Calculated properties

With MACE-MPA-0 (machine-learned potential), we obtain for ordered Mg<sub>0.5</sub>Zn<sub>0.25</sub>Cd<sub>0.25</sub>S<sub>0.75</sub>Se<sub>0.25</sub> [Amm2] a ΔE<sub>f</sub> of -1.0 eV/atom. Calculations on Cu<sub>2</sub>HfRb<sub>2</sub>Te<sub>4</sub> [C2/m] with PET-OMat-S (machine-learned potential) yield a ΔE<sub>f</sub> of -0.7 eV/atom. In experiments on MgO2 (Pa-3), the formation enthalpy is -622 kJ/mol (298 K). With r2SCAN, we obtain for magnesium dioxide [Pa-3] a ΔE<sub>f</sub> of -1.9 eV/atom. With AM05, we obtain for CuNiO<sub>7</sub>V<sub>2</sub> [Cc] (remark: doubtful: it includes the strain energy of another functional's geometry) a ΔE<sub>f</sub> of -1.7 eV/atom. Calculations on Al<sub>5</sub>AsGaN<sub>2</sub>P<sub>3</sub> [Cm] with PET-OMat-S+D3(BJ) (machine-learned potential) yield a ΔE<sub>f</sub> of -0.6 eV/atom. With HSE06, we obtain for chalcopyrite GeSb<sub>2</sub>Zn [I-42d] a ΔE<sub>f</sub> of -0.1 eV/atom. Calculations on Co<sub>2</sub>Fe [C2/m] with PBEsol yield a ΔE<sub>f</sub> of 0.0 eV/atom. With LDA, we obtain for RbBiF6 [R-3] (remark: doubtful: it includes the strain energy of another functional's geometry) a ΔE<sub>f</sub> of -2.4 eV/atom.